DFT results

r2SCAN gives Ti$_{4}$C$_{2}$ON (space group P2/m) a DOS at the Fermi level of 0.36 per eV per atom. r2SCAN+U gives MoTi$_{2}$Sr$_{3}$O$_{9}$ (space group C2/m) a hole effective mass m$_{h}$* at 3° to the [10$\bar{1}$] axis of 1.0 mₑ, a hole effective mass m$_{h}$* at 17° to the [101] axis of 6.6 mₑ and a hole mass along the b-axis of 6.8 mₑ. HSE06 predicts that LiPbClF2 (space group Cmcm) has a computed lowest direct bandgap of 5.74 eV, a computed E$_{gap}$ with SO coupling of 4.83 eV and a computed spin-orbit-corrected direct band-gap energy of 5.17 eV. r2SCAN gives Pd$_{4}$EuLaP$_{4}$ (space group P4/mmm) a shortest P–P distance of 2.21 Å, a NN Pd–P separation of 2.49 Å, a NN Eu–P separation of 3.17 Å and a NN La–P separation of 3.17 Å. r2SCAN predicts that InRhCoSc (space group F$\bar{4}$3m) has a N_3d(E$_{F}$) of Sc in states/(eV·Sc atom) of 0.33, a N_3d(E$_{F}$) of Co in states/(eV·Co atom) of 0.31, a N_4d(E$_{F}$) of Rh in states/(eV·Rh atom) of 0.24, a N_5s(E$_{F}$) of In in states/(eV·In atom) of 0.024 and a N_5p(E$_{F}$) of In in states/(eV·In atom) of 0.29. r2SCAN predicts that Ir$_{2}$NdB$_{2}$ (space group Fddd) has a DOS at the Fermi level of 0.40 per eV per atom. r2SCAN with spin–orbit coupling gives orthorhombic perovskite InBiO$_{3}$ (space group Pna2$_{1}$) a valence-band spin-splitting energy of 0.00 meV and a conduction-band spin splitting Δ$_{c}$ of 29 meV. r2SCAN predicts that Ta$_{2}$BiO$_{6}$F (space group Imma) has a band gap E$_{g}$ neglecting spin-orbit coupling (r2SCAN) of 2.83 eV. HSE06 gives Fr$_{3}$Rb$_{2}$O$_{8}$ (space group C2/m) a computed energy band gap of 0.00 eV. r2SCAN gives CrGaTl$_{2}$O$_{6}$ (space group C2/m) a V/N of 11.2 Å³ per atom. r2SCAN+U gives AmFeO$_{3}$ (space group Pnma) a local magnetic moment on Am of 5.43 Bohr magnetons. r2SCAN+U predicts that UTl$_{2}$I$_{4}$Br$_{2}$ (space group C2/m) has a U-projected spin moment magnitude from a calculation with spin-orbit coupling of 1.87 Bohr magnetons and a total spin moment (SOC included) of 1.91 μB per formula unit. r2SCAN+U predicts that TiGeMoO6 (space group P-31c) has a Θ$_{CW}$ of -74 K. r2SCAN shifted to the HSE06 gap predicts that CsK2PdF5 (space group P4/mbm) has a RI (long-wavelength limit) of 1.54, a high-frequency dielectric constant of 2.38, an index of refraction at 589 nm of 1.56, a long-wavelength birefringence of 0.024, a birefringence at 589 nm of 0.026 and an Abbe number of 60. r2SCAN gives GaInPbF$_{6}$ (space group P312) an electric field gradient V$_{zz}$ at Ga of 0.88 ×10²¹ V/m², a quadrupole asymmetry parameter for gallium of 0.00, a magnitude of e²qQ/h at the Ga site of 3.64 MHz, a highest zero-field quadrupole resonance frequency of the Ga nuclei of 1.82 MHz, an electric field gradient V$_{zz}$ at F of 8.12 ×10²¹ V/m² and a quadrupole asymmetry parameter for fluorine of 0.51. r2SCAN gives Fe$_{4}$VTa$_{5}$ (space group P4/mmm) a local magnetic moment on V of -1.06 Bohr magnetons.